Computed values

Compound, Symmetry, Case, Functional, Remark, Result
martensitic NbCo2Sn, -, -, r²SCAN, doubtful, density of states within about 0.4 eV of the Fermi level 0.522 states/eV per atom; spin polarisation near the Fermi level 50.12 %; largest spin moment on one atom 1.432 μB
HgSn3SbAs, P21/m, -, MACE-MPA-0 (machine-learned potential), -, bulk modulus 33 GPa
TaIr, Pmma, "(001)-oriented surface, 4.8 Å film", r²SCAN, -, surface energy 2.22 J/m2
Sc5Pd4Si6, C2/m, "tungsten-on-scandium substitution (12-fold site), 1 in 10", r²SCAN, -, lattice constant a 13.63 Å; lattice constant b 9.501 Å; lattice constant c 3.942 Å; mean distance from the doped site to its 12 nearest neighbours 2.847 Å; change in volume per atom -1.899 %
ScAl2B3N6, Cm, "tin-on-aluminum substitution (site 2 of 2), 1 in 6", r²SCAN+rVV10, -, substitution energy 6.27 eV
Ta2Nb2C3, R-3m, "(10-11)-oriented surface, 10.7 Å film", PBEsol, "doubtful: the cells may differ in a second way, such as a distortion that only some of them made, so their differences needn't come from the stated change", work function 4.47 eV
Zr2Ni2GaSb, I-42d, -, PBEsol, doubtful, mean electron effective mass 0.58 m_e
Sc2PdZn6, C2/m, "(110)-oriented surface, 9.5 Å film", HSE06, doubtful: it includes the strain energy of another functional's geometry, surface energy 1.19 J/m2
BaLaTe2, P4/mmm, "neutral Ba-on-La antisite, 32-atom cell, from the pure elements", PET-OMat-S (machine-learned potential), -, formation energy -0.65 eV
Ba2ZnO3, C2/c, -, r²SCAN, -, theoretical widest gap near the Fermi level 3.443 eV; theoretical gap between filled and empty levels 3.443 eV
ordered MoS0.25Se1.25Te0.5, P3m1, "neutral molybdenum monovacancy (site 4 of 4), 36-atom cell", rev-vdW-DF2, doubtful, net spin moment of the cell 0.244 μB; largest spin moment on one atom 0.044 μB
Hf3Cr2C2N3, R3m, -, PBEsol+DMFT, -, largest lasting moment of a d shell in the paramagnet 1.664 μB; largest instantaneous moment of a d shell 2.409 μB